DFT results

NbMnAl<sub>2</sub> (space group Imm2, No. 44) | PBEsol+DMFT | computed bandgap energy: 0.36 eV
LaScSbTe (space group R3m, No. 160), on the lattice of LaYSbTe | hybrid DFT (HSE06) | computed bandgap energy: 0.00 eV